[MS2] Si2SnSr (P4/mmm, tetragonal), under 0.5 GPa: near-Fermi-level density of states (DOS, window half-width ≈ 0.2 eV) = 0.396 states/eV per atom
[r2SCAN] Co2Sr (Fd-3m, cubic): near-Fermi-level density of states (DOS, window half-width ≈ 0.2 eV) = 1.005 states/eV per atom, spin polarization near E_F = -75.60 %, max. atomic spin moment m_s = 1.735 μB
[LDA] CrMnSb2 (Pnnm, orthorhombic): near-Fermi-level density of states (DOS, window half-width ≈ 0.2 eV) = 0.661 states/eV per atom, spin polarization near E_F = -15.79 %, max. atomic spin moment m_s = 2.648 μB
[r2SCAN] Be2NbSi2Y (P-3m1, trigonal), (0001) biaxial strain, ε_∥ = +2%, ε_⊥ = 0: near-Fermi-level density of states (DOS, window half-width ≈ 0.2 eV) = 0.204 states/eV per atom
[PBEsol] CoNiSi4Zr2 (Pm, monoclinic), +1.5% biaxial strain parallel to (001): near-Fermi-level density of states (DOS, window half-width ≈ 0.2 eV) = 0.351 states/eV per atom, energy difference ΔE with respect to the unstrained lattice = 4.508 meV atom⁻¹, direction-averaged in-plane stress σ_ip (positive for tension) = 3.283 GPa
[rev-vdW-DF2] AlP (P-6m2): near-Fermi-level density of states (DOS, window half-width ≈ 0.2 eV) = 0.154 states/eV per atom, mean carrier speed at the Fermi energy = 4.006 10⁵ m/s, Voigt–Reuss–Hill shear modulus = 7.59 GPa, Hill Young's modulus E_H = 21.71 GPa, C11 = 150.0 GPa, C12 = 147.3 GPa
[AM05] SiSn (R3m, rhombohedral), +5.4% shear deformation between [1-100] and [11-20]: near-Fermi-level density of states (DOS, window half-width ≈ 0.2 eV) = 0.099 states/eV per atom
[PBEsol] AgAl7 (Pmmm, orthorhombic), using the CuAl7 cell parameters: near-Fermi-level density of states (DOS, window half-width ≈ 0.2 eV) = 0.402 states/eV per atom
[LAK] Sr2WO4 (I4/mmm): near-Fermi-level density of states (DOS, window half-width ≈ 0.2 eV) = 0.297 states/eV per atom
[PBEsol] C3HfTa2 (P-3m1, trigonal), uniaxial strain ∥ [1-100]: -1.5%, transverse dimensions constant: near-Fermi-level density of states (DOS, window half-width ≈ 0.2 eV) = 0.274 states/eV per atom, energy difference ΔE with respect to the unstrained lattice = 4.905 meV atom⁻¹, uniaxial stress (tension positive) = -9.280 GPa
[AM05] Co2Si (P63/mmc): near-Fermi-level density of states (DOS, window half-width ≈ 0.2 eV) = 0.916 states/eV per atom
[revPBE] Re3S4Se2, isolated sheet: near-Fermi-level density of states (DOS, window half-width ≈ 0.2 eV) = 0.395 states/eV per atom
[PBE] HfVSe4, sheet: near-Fermi-level density of states (DOS, window half-width ≈ 0.2 eV) = 0.685 states/eV per atom, max. atomic spin moment m_s = 0.001 μB
[LDA] Y2PtSnO6 (R-3), on the lattice of La2PtSnO6: near-Fermi-level density of states (DOS, window half-width ≈ 0.2 eV) = 0.645 states/eV per atom
[PBE] NbW (P2_1/m, monoclinic): near-Fermi-level density of states (DOS, window half-width ≈ 0.2 eV) = 0.675 states/eV per atom
[PBEsol] FeMn5Sn2 (Amm2, orthorhombic): near-Fermi-level density of states (DOS, window half-width ≈ 0.2 eV) = 0.801 states/eV per atom, spin polarization near E_F = 19.91 %, max. atomic spin moment m_s = 1.615 μB
[PBEsol] MoNiP2 (P6_3/mmc, hexagonal): near-Fermi-level density of states (DOS, window half-width ≈ 0.2 eV) = 0.309 states/eV per atom
[LDA] RbNbF3 (Pm-3m), at 12 GPa: near-Fermi-level density of states (DOS, window half-width ≈ 0.2 eV) = 0.993 states/eV per atom
[PBE] Ba2AuSbS4 (Pmmm) (remark: doubtful: it relaxed to a cell whose proportions differ from the given one's by over 8%): near-Fermi-level density of states (DOS, window half-width ≈ 0.2 eV) = 0.139 states/eV per atom
[PBE] Al2BiP (R3m, rhombohedral): near-Fermi-level density of states (DOS, window half-width ≈ 0.2 eV) = 0.050 states/eV per atom
[PBE] AlO2SbSe2 (Cmmm, orthorhombic): near-Fermi-level density of states (DOS, window half-width ≈ 0.2 eV) = 0.355 states/eV per atom
[PBEsol] NbSi6TaW (P2, monoclinic): near-Fermi-level density of states (DOS, window half-width ≈ 0.2 eV) = 0.299 states/eV per atom
[PBE+D4] AuIn3 (P6_3/mmc, hexagonal): near-Fermi-level density of states (DOS, window half-width ≈ 0.2 eV) = 0.394 states/eV per atom
[revPBE] SiZr2 (I4/mcm, tetragonal), (001) biaxial strain, ε_∥ = +4.5%, ε_⊥ = 0: near-Fermi-level density of states (DOS, window half-width ≈ 0.2 eV) = 0.492 states/eV per atom
[PBE+D3(BJ)] 1T-PtSe2 (P-3m1): near-Fermi-level density of states (DOS, window half-width ≈ 0.2 eV) = 0.246 states/eV per atom, Voigt–Reuss–Hill shear modulus = 44.39 GPa, Hill Young's modulus E_H = 110.5 GPa, C11 = 192.5 GPa, C12 = 62.18 GPa, C13 = 44.26 GPa
[RPBE] IrRu (P-6m2, hexagonal): near-Fermi-level density of states (DOS, window half-width ≈ 0.2 eV) = 0.868 states/eV per atom, mean carrier speed at the Fermi energy = 5.606 10⁵ m/s
[PBEsol] C2SiW (P3m1, trigonal): near-Fermi-level density of states (DOS, window half-width ≈ 0.2 eV) = 0.334 states/eV per atom
[PBE+D3(BJ)] AgGaSeTe (P-6m2, hexagonal): near-Fermi-level density of states (DOS, window half-width ≈ 0.2 eV) = 0.345 states/eV per atom
[PBEsol] NiPV (F-43m, cubic): near-Fermi-level density of states (DOS, window half-width ≈ 0.2 eV) = 0.882 states/eV per atom, mean carrier speed at the Fermi energy = 1.838 10⁵ m/s, spin polarization near E_F = 57.31 %, Voigt–Reuss–Hill shear modulus = 38.59 GPa, Hill Young's modulus E_H = 108.0 GPa, C11 = 221.6 GPa
[PBEsol] FeMn2Ni3 (Pmmm, orthorhombic), uniaxial strain ε = -3% along [100]: near-Fermi-level density of states (DOS, window half-width ≈ 0.2 eV) = 1.252 states/eV per atom, spin polarization near E_F = 23.08 %, max. atomic spin moment m_s = 2.285 μB
[r2SCAN] Hg2BiBr (R-3m), at 2 GPa: near-Fermi-level density of states (DOS, window half-width ≈ 0.2 eV) = 0.411 states/eV per atom, mean carrier speed at the Fermi energy = 6.548 10⁵ m/s
[vdW-DF-cx] Au3Ni3Sn2 (Amm2, orthorhombic): near-Fermi-level density of states (DOS, window half-width ≈ 0.2 eV) = 0.646 states/eV per atom